Formula; Symmetry; System; Method; Remark; Result
(110) Y₅IrZn₄ surface; P4/mmm; 4.9 Å slab; HSE12; -; density of states within about 0.2 eV of the Fermi level 0.736 states/eV per atom
(001) ordered Ta₀.₂Nb₀.₈ surface; I4/m; 4.9 Å slab; r2SCAN+D3(BJ)-ATM; -; density of states within about 0.2 eV of the Fermi level 0.838 states/eV per atom
(010) AgCuAu₂Sn₂ surface; Cmme; 6.6 Å slab; GGA-PBEsol; doubtful; density of states within about 0.2 eV of the Fermi level 0.317 states/eV per atom
(100) SrZn₃ surface; Pmmn; 6.4 Å slab; HISS; -; density of states within about 0.2 eV of the Fermi level 0.423 states/eV per atom
MnFe2Ni3; P4/nmm; (101) surface, 9.9 Å film; HSE; -; "density of states within about 0.2 eV of the Fermi level 0.329 states/eV per atom; spin polarisation near the Fermi level -17.08 %; largest spin moment on one atom 4.166 μB"
(100) Ti₃Ru surface; Immm; 9.2 Å slab; SG4; -; density of states within about 0.2 eV of the Fermi level 1.381 states/eV per atom
Sr2RhGa6; -; (10-10) film, about 10 Å thick (on the ordered crystal's own axes), with Al for the outermost Ga; GGA-PBEsol; -; density of states within about 0.2 eV of the Fermi level 0.455 states/eV per atom
V4Cr3; Cm; -; r²SCAN; -; density of states within about 0.2 eV of the Fermi level 0.981 states/eV per atom
(110) ThSi2-type YSi₂ surface; I4₁/amd; 8.3 Å slab; rev-vdW-DF2; -; density of states within about 0.2 eV of the Fermi level 0.432 states/eV per atom
(100) TiTaMo₄ surface; Cmmm; 8.9 Å slab; r2SCAN+SOC; doubtful; density of states within about 0.2 eV of the Fermi level 0.789 states/eV per atom
(110) Ti₂NbCo surface; P4/mmm; 8.5 Å slab; r²SCAN; -; density of states within about 0.2 eV of the Fermi level 0.892 states/eV per atom
ZrNb₃C₃; R3m; -; r2SCAN+SOC; -; density of states within about 0.2 eV of the Fermi level 0.645 states/eV per atom
IrRhZnGa; F-43m; (110) surface, 8.5 Å film; HSE12; doubtful; density of states within about 0.2 eV of the Fermi level 0.333 states/eV per atom
NbNi4P2; P42/mnm; (001) surface, 8.8 Å film; DFT-LDA; -; density of states within about 0.2 eV of the Fermi level 0.785 states/eV per atom
Ag₄Cu₅; -; film with its surfaces parallel to the (001) planes, ≈12-Å-thick layer, film plane {531} in the underlying cubic frame, outermost Ag exchanged for Al; GGA-PBEsol; -; density of states within about 0.2 eV of the Fermi level 0.355 states/eV per atom
(100) CaIrNiP₂ surface; I-4m2; 9.9 Å slab; DFT-LDA; -; density of states within about 0.2 eV of the Fermi level 0.523 states/eV per atom
(100) Pd₂NiAu₃Sn₆ surface; C2/m; 10.8 Å slab; WC; -; density of states within about 0.2 eV of the Fermi level 0.514 states/eV per atom
(010) Zr₂RhAu₆ surface; C2/m; 5.8 Å slab; r2SCAN+SOC; -; density of states within about 0.2 eV of the Fermi level 0.516 states/eV per atom
Nb₂Ru₃Al; P4/mmm; -; r2SCAN+SOC; -; density of states within about 0.2 eV of the Fermi level 0.765 states/eV per atom
Mo2VO6; P42/mnm; (001) surface, 16.6 Å film; AM05; doubtful: the cell's symmetry or starting geometry may have kept it from a lower structure; "density of states within about 0.2 eV of the Fermi level 0.530 states/eV per atom; spin polarisation near the Fermi level 34.60 %; largest spin moment on one atom 1.240 μB"
YbAuSb; -; film with its surfaces parallel to the (10-10) planes, ~8 Å thick; DFT-LDA; -; density of states within about 0.2 eV of the Fermi level 0.206 states/eV per atom
(110) Ni₂AgSi surface; P4/mmm; 3.9 Å slab; r²SCAN; -; density of states within about 0.2 eV of the Fermi level 0.585 states/eV per atom
(100) Pd₂Au₆Al surface; C2/m; 21.1 Å slab; r2SCAN+SOC; -; density of states within about 0.2 eV of the Fermi level 0.316 states/eV per atom
Ca2Pd2Ga; C2/c; -; rev-vdW-DF2; -; density of states within about 0.2 eV of the Fermi level 0.359 states/eV per atom